We ran SevenNet-l3i5+D3(BJ) (machine-learned potential) on the point defect As_{Se} (next to 3 Zr) in S₆Se₂Sn₃Zr [P3m1, trigonal] (1 in 6) and found that its substitution energy is 1.7 eV.
When the point defect P_{Se} in Al₂Se₄Te [I4/m, tetragonal] (1 in 16) is calculated with r2SCAN meta-GGA, the substitution energy is 1.9 eV.
When Ge substituting for Sb in Y4As3Sb [Cmmm] (1 in 4) is calculated with mBEEF (remark: doubtful: it includes the strain energy of another functional's geometry), the substitution energy is 1.1 eV.
When the point defect Ge_{Al} (site 5 of 5) in Ag₃Al₅ [P4mm, tetragonal] (1 in 20) is calculated with HSE06 hybrid DFT, the substitution energy is 0.6 eV.
We ran HSE06 hybrid DFT on the point defect Sn_{Pb} (next to 5 S and 1 Se) in Pb₄S₃Se [Cmmm, orthorhombic] (1 in 16) and found that its substitution energy is 0.5 eV.
We ran N12 on the point defect Si_{P} in a sheet of GeP (1 in 24) (remark: doubtful: it includes the strain energy of another functional's geometry) and found that its substitution energy is 1.6 eV.
When Co substituting for Pd in PdZn7 [Fm-3m] (1 in 4) is calculated with optB88-vdW (remark: doubtful: it includes the strain energy of another functional's geometry), the substitution energy is 0.9 eV.
When the point defect Zn_{Hg} in Hg₂Rh [P4/mmm, tetragonal] (1 in 16) is calculated with WC (remark: doubtful: it includes the strain energy of another functional's geometry), the substitution energy is -0.1 eV.